r²SCAN gives Sn2Au2Ca (space group P2_1/m, No. 11) (at the lattice parameters of BaAu2Sn2) a nearest-neighbor distance averaged over all atoms of 2.860 Å and an average Ca-site bond length (18 nearest neighbors) of 3.762 Å.

PET-MAD-S 1.6 (machine-learned potential) gives Ta6Cd3Ag (space group Amm2) a volume per atom of 18.6 A^3/atom.

HSE06+BSE gives Al5InN6 (space group P31m, No. 157) (at the lattice parameters of GaAl5N6) a refractive index at 589 nm including excitonic effects of 2.259.

LDA gives CdNbI4 (space group C2/m, No. 12) (remark: doubtful: it includes the strain energy of another functional's geometry) a formation energy of -0.68 eV per atom.

GGA-PBEsol predicts that LiSc2TaO6 (space group R3) (+2.25% biaxial strain in the (0001) plane) has an energy relative to the unstrained structure of 10.99 meV per atom and a mean in-plane normal stress in the tension-positive convention of 6.702 GPa.

PET-OMat-S (machine-learned potential) gives Ga4In2P3Sb3 (space group P3m1, No. 156) (at the lattice parameters of In2Ga4As3Sb3) (remark: without LO-TO splitting) a maximum zone-center phonon frequency (no LO-TO splitting) of 314 1/cm.

GGA-PBEsol gives RhIr2Ta3Zr6 (space group Cmmm, No. 65) (under biaxial strain of +0.75% in the (100) plane) a maximum distance from Ta to its first-shell neighbors of 3.435 Å and an out-of-plane strain ε⊥ for the (100) orientation of -0.743 %.

r²SCAN+D3(BJ) gives ScPd5Sb (space group P4/mmm) (on the lattice of ScPd5As) an electronic density of states near the Fermi level (within about 0.2 eV) of 0.163 states/eV per atom.

HSE predicts that Al2GaLuO6 (space group R3m, No. 160) has a computed VBM–CBM gap of 4.64 eV.

r²SCAN gives AlLuB2O6 (space group R-3, No. 148) a lowest optical-branch frequency at the BZ center (negative for an imaginary mode) of 141.4 1/cm, an average ε∞ of 3.190, a direction-averaged n(0) of 1.786 and a Δn (ne − no) of -0.074.

rSCAN predicts that NbIrPb (space group F-43m) has a volume per atom of 20.7 A^3/atom.

r²SCAN predicts that CuAu2FrTe2 (space group C2/m, No. 12) has a directional harmonic mean hole mass ⟨1/mh*⟩⁻¹ of 0.542 m_e.

GGA-PBEsol gives RhIrCaO6 (space group P312, No. 149) a formation energy of -1.30 eV per atom.

GGA-PBEsol predicts that GaAl4Sb3As2 (space group R3m) has a formation energy of -0.19 eV per atom.

vdW-DF-cx predicts that NiRhCa (space group Imma, No. 74) has a volume per atom of 16.0 A^3/atom.

r²SCAN gives CdZn3Te4 (space group P-4m2) (+1.6% biaxial strain in the (001) plane, other dimensions held) a nearest-neighbor distance averaged over all atoms of 2.705 Å, a d_min(Cd–first shell) of 2.839 Å and a maximum distance from Cd to its first-shell neighbors of 2.839 Å.

GGA-PBEsol gives Co4TiSc (space group F-43m, No. 216) (at the lattice parameters of ScHfCo4) a magnetic moment of 0.42 μB per atom.

LDA gives RhBaSi3 (space group Fmm2, No. 42) a computed VBM–CBM gap of 0.00 eV.

optB86b-vdW gives Ca2RuZnO6 (space group I4/m) (on the lattice of Sr2RuZnO6) a computed VBM–CBM gap of 0.00 eV.

SG4 gives PbIn4 (space group C2/m, No. 12) a volume per atom of 26.4 A^3/atom.

optB88-vdW predicts that InZnTlCl6 (space group P312, No. 149) has a volume per atom of 28.2 A^3/atom.

GGA-PBEsol gives Sb2O2Te (space group I4/mmm, No. 139) an electronic density of states near the Fermi level (within about 0.2 eV) of 0.105 states/eV per atom.

r²SCAN gives TiHgCu2SSe3 (space group Cm, No. 8) (+3% shear, axes [001] and [010]) a nearest-neighbor distance averaged over all atoms of 2.369 Å, a d_min(S–first shell) of 2.261 Å and a maximum distance from S to its first-shell neighbors of 2.605 Å.

GGA-PBEsol gives NiIrWSi3 (space group Pmm2, No. 25) an electronic density of states near the Fermi level (within about 0.4 eV) of 0.577 states/eV per atom and a maximum zone-centre vibrational frequency of the computational cell of 374.5 1/cm.